DFT results

At the r2SCAN meta-GGA level, an H atom (neighbours Zn at 1.71 Å (which has 3 O), Zn at 1.86 Å (3 O); nearest O at 2.61 and 2.64 Å) at an O vacancy holding two H (charge 0; as two H on metals; the missing O was bonded to 1 In and 3 Zn; nearest metals Zn at 1.9 Å, In at 2.0 Å, Zn at 2.1 Å, Zn at 2.9 Å and Zn at 3.1 Å) in amorphous InGaZnO4 of low density (4.75 g/cm³) (remark: such values missed their lab check, which had only other elements; a learned potential made the glass) shows a C_Q (e²qQ/h) of ²H of 0.030 MHz and an electric field gradient asymmetry parameter of 0.85.